First-principles data

SnGe2Si3N8 [C2, No. 5], +2% biaxial strain in the (001) plane
functional: DFT (PBEsol)
mean atomic volume: 11.3 Å^3/atom

Zr2W2C3 [R3m], +1% biaxial strain in the (0001) plane
functional: WC
density of states within about 0.2 eV of the Fermi energy: 0.469 states/eV per atom

rutile (titanium(IV) oxide)
functional: DFT (PBE)
computed bandgap energy: 1.82 eV
experimental value: band gap 3.03 eV (rutile, direct forbidden)

Janus SnSSe [P3m1, No. 156]
functional: DFT-LDA
computed smallest direct gap: 1.093 eV